r²SCAN+rVV10 predicts that Ga₂O₃(100) (C2/m) with a Co₂AlSi₂(011̄1) (P3̄m1) overlayer has a d_min (film–substrate) of 1.76 angstrom and a dipole-induced potential shift at the interface of 0.783 eV.